Simulation summary

We ran PBEsol on In at the Os position in monoclinic Cs₂K₂OsO₄ (C2/m) (1 in 4) and found that its computed energy of the lowest unoccupied state relative to the highest occupied state is 0.000 eV.

We ran HSE06 on orthorhombic BaNb₆AgO₉ (Pmm2) (middle pair) (remark: doubtful: it includes the strain energy of another functional's geometry) and found that its pair binding energy (negative = bound) is -0.336 eV.

When orthorhombic Ag₂S (001) (P2₁2₁2₁) (10.6 Å film) is calculated with HISS, the VBM depth below vacuum is 6.33 eV.

When tetragonal CaLa₄Ag₅ (110) (P4/mmm) (10.5 Å film) is calculated with BEEF-vdW, the vacuum work function is 3.06 eV.

When cubic AgTeF₆ (Fm-3m) is calculated with r2SCAN, the lattice constant a is 8.573 Å, the calculated density is 3.683 g/cm^3 and the nearest-neighbor distance averaged over all atoms is 2.027 Å.

We ran PBEsol on MnFeCo3Ni2Pd (P-1) and found that its net magnetization is 1.46 Bohr magnetons per atom.

We ran HSE06 on tetragonal Ti₂Pd₂In (P4/mbm) and found that its computed E_g is 0.00 eV.

When monoclinic Hf₄GaN₂ (P2₁/m) is calculated with PBEsol (remark: doubtful: it relaxed to a cell whose proportions differ from the given one's by over 8%), the DOS within ~0.4 eV of E_F is 0.344 states/eV per atom.

We ran MEAM (force field) on the (001) surface of FeCo6Ni5 (Immm) (15.5 Å film) and found that its surface energy γ is 2.00 J/m^2.

We ran r2SCAN on neutral antisite Pd on the Si sublattice (next to 4 Co, 4 Pd and 1 Pt) in tetragonal Co₂PtPdSi₂ (P4mm) (24-atom cell, from the pure elements) (remark: doubtful: it includes the strain energy of another functional's geometry) and found that its formation energy is 2.45 eV.

We ran r²SCAN+rVV10+SOC on the (110) surface of CdZnS2 (Pmn21) (3.4 Å film) and found that its EA is 3.37 eV.

We ran r²SCAN+rVV10 on Sc substituting for Bi (site 2 of 2) in GeBi4Te7 (P-3m1) (1 in 12) and found that its lattice constant a is 4.344 Å, its lattice parameter c is 24.33 Å, its mean dopant-site bond length (CN = 6) is 2.970 Å and its relative variation of the volume per atom is -0.494 %.